First-principles data

Formula	Symmetry	System	observed	Functional	Remark	Result
MgSiO3 ilmenite	-	point defect As(Mg), on 1 of 8 sublattice sites	undoped MgSiO3 (enstatite, Pbca): band gap 8.8 eV (300 K, normal-incidence specular reflectance)	hybrid DFT (HSE06)	-	theoretical max. energy gap near EF 4.088 eV; theoretical HOMO-LUMO gap 0.000 eV; cell spin magnetic moment 1 Bohr magnetons; largest local magnetic moment (spin contribution) 0.315 Bohr magnetons
CdI2-type NiO2	-	point defect Zn(Ni), 16.7% Zn-doped	-	GW (G₀W₀@r2SCAN)	-	theoretical max. energy gap near EF 0.866 eV; theoretical HOMO-LUMO gap 0.668 eV
tetragonal InBiCu2Se4	I-42m, tetragonal	point defect Sb(Bi), on 1 of 4 sublattice sites	-	r2SCAN+D3(BJ)	-	theoretical max. energy gap near EF 0.615 eV; theoretical HOMO-LUMO gap 0.615 eV
monoclinic Ca2TeO5	C2/c, monoclinic	neutral point defect v(Te), 32 atoms per supercell	-	HSEsol	-	theoretical max. energy gap near EF 2.704 eV; theoretical HOMO-LUMO gap 2.704 eV; cell spin magnetic moment 2 Bohr magnetons; largest local magnetic moment (spin contribution) 0.558 Bohr magnetons
Sc2PbHfO6	R3	neutral Hf-on-Pb antisite, 40-atom cell	-	hybrid DFT (HSE06)	-	theoretical max. energy gap near EF 3.895 eV; theoretical HOMO-LUMO gap 0.641 eV
tetragonal Al4GaP4As	I-4, tetragonal	-	-	B3PW91	-	theoretical max. energy gap near EF 2.695 eV; theoretical HOMO-LUMO gap 2.695 eV
rhombohedral Ga5N2As2Sb	R3m, rhombohedral	-	-	hybrid DFT (HSE06)	-	theoretical max. energy gap near EF 0.379 eV; theoretical HOMO-LUMO gap 0.379 eV
AlBN2	Imm2	Zn substituting for B (site 1 of 3), 12.5% Zn	-	rev-vdW-DF2	doubtful: the cells may differ in a second way, such as a distortion that only some of them made, so their differences needn't come from the stated change	theoretical max. energy gap near EF 1.897 eV
orthorhombic K2SiP2	Ibam, orthorhombic	point defect In(Si), on 1 of 6 sublattice sites	-	vdW-DF-cx	-	theoretical max. energy gap near EF 1.355 eV; theoretical HOMO-LUMO gap 0.000 eV
MoTe2	-	sheet	-	hybrid DFT (HSE06)	-	theoretical max. energy gap near EF 1.645 eV; theoretical HOMO-LUMO gap 1.645 eV
Ti3SiO8	Pm	neutral Si-on-Ti antisite (site 1 of 3), 24-atom cell	-	HLE16	-	theoretical max. energy gap near EF 2.729 eV; theoretical HOMO-LUMO gap 2.729 eV
RbCrC2O6	R-3	neutral Cr vacancy, 40-atom cell	-	GW (G₀W₀@r2SCAN)	-	theoretical max. energy gap near EF 2.025 eV
trigonal HfZnN2	P3m1, trigonal	point defect Si(N) (6-fold site), on 1 of 18 sublattice sites	-	hybrid DFT (HSE06)	-	theoretical max. energy gap near EF 1.008 eV; theoretical HOMO-LUMO gap 0.932 eV; cell spin magnetic moment 1 Bohr magnetons; largest local magnetic moment (spin contribution) 0.225 Bohr magnetons
monoclinic Zn5CdS5Se	Cm, monoclinic	-	-	DFT (r2SCAN)	-	theoretical max. energy gap near EF 1.914 eV; theoretical HOMO-LUMO gap 1.914 eV
rhombohedral Ge2Bi2STe4	R3m, rhombohedral	neutral point defect S(Te) (next to 3 Bi), 36 atoms per supercell	-	DD-r2SCANH	-	theoretical max. energy gap near EF 0.786 eV; theoretical HOMO-LUMO gap 0.786 eV
tetragonal GeSiO4	I41md, tetragonal	neutral point defect v(O) (next to 2 Ge and 1 Si), 48 atoms per supercell	-	hybrid DFT (HSE06)	-	theoretical max. energy gap near EF 4.436 eV; theoretical HOMO-LUMO gap 4.436 eV
wurtzite-derived TiZnN2	-	point defect In(Ti), on 1 of 8 sublattice sites	-	hybrid DFT (HSE06)	-	theoretical max. energy gap near EF 3.379 eV; theoretical HOMO-LUMO gap 0.000 eV; cell spin magnetic moment 1 Bohr magnetons; largest local magnetic moment (spin contribution) 0.214 Bohr magnetons
CaLaCuTe3	Cmcm	-	-	DFT-PBEsol	-	theoretical max. energy gap near EF 0.665 eV; theoretical HOMO-LUMO gap 0.665 eV
hexagonal Nb2Ba4O9	P63/m, hexagonal	point defect Sn(Nb), on 1 of 4 sublattice sites	-	N12-SX	-	theoretical max. energy gap near EF 4.795 eV; theoretical HOMO-LUMO gap 0.379 eV; cell spin magnetic moment 1 Bohr magnetons; largest local magnetic moment (spin contribution) 0.196 Bohr magnetons
orthorhombic HgCd2MgSe4	Pmm2, orthorhombic	neutral point defect v(Hg), 32 atoms per supercell	-	hybrid DFT (HSE06)	-	theoretical max. energy gap near EF 1.546 eV; theoretical HOMO-LUMO gap 0.000 eV
KRhTe2	R3m	-	-	hybrid DFT (HSE06)	-	theoretical max. energy gap near EF 0.985 eV; theoretical HOMO-LUMO gap 0.985 eV
Ge6S3Se2Te	Cm	neutral S-on-Se antisite (site 2 of 2), 36-atom cell	-	DFT (LDA)	-	theoretical max. energy gap near EF 0.278 eV; theoretical HOMO-LUMO gap 0.278 eV
spinel MnSc2S4	-	neutral point defect Sc(Mn), 28 atoms per supercell	-	r2SCAN+rVV10	not the ground state; doubtful: the moment doesn't fit the electron count, so bands are partly filled on this k-mesh	theoretical max. energy gap near EF 1.337 eV; theoretical HOMO-LUMO gap 0.000 eV
monoclinic Ti2HfGeO8	Pm, monoclinic	neutral point defect H(i), 24 atoms per supercell	-	hybrid DFT (HSE06)	doubtful: a hybrid seldom loses a moment, so this one has probably kept a false state from its start	theoretical max. energy gap near EF 4.544 eV; theoretical HOMO-LUMO gap 0.000 eV; cell spin magnetic moment 0.000 Bohr magnetons; largest local magnetic moment (spin contribution) 0.210 Bohr magnetons